DFT results

Zr5Bi (P-62m) was studied in DFT-r2SCAN (remark: the magnetic order is undecided), where its largest atom-resolved magnetic moment equals 0.07 μ_B, its spontaneous magnetization equals 0.01 T, its spin polarization ratio at the Fermi energy (absolute value) equals 1 % and its energy by which FM order is favored over the best competing order equals 0.0 meV per magnetic atom.
Gd3Ni6Si2 (Im-3m) was studied in DFT-r2SCAN, where its largest atom-resolved magnetic moment equals 7.07 μ_B, its spontaneous magnetization equals 0.00 T, its spin polarization ratio at the Fermi energy (absolute value) equals 0.00 % and its energy by which FM order is favored over the best competing order equals -13 meV per magnetic atom.
VWSe2S2 (P-6m2) was studied in DFT-r2SCAN (remark: the magnetic order is undecided), where its largest atom-resolved magnetic moment equals 1.00 μ_B, its spontaneous magnetization equals 0.10 T and its energy by which FM order is favored over the best competing order equals 0.0 meV per magnetic atom.
Within DFT-r2SCAN, RuPt7 (Fm-3m) is found to have a largest atom-resolved magnetic moment of 1.81 μ_B, a spontaneous magnetization of 0.00 T and a spin polarization ratio at the Fermi energy (absolute value) of 0.00 %.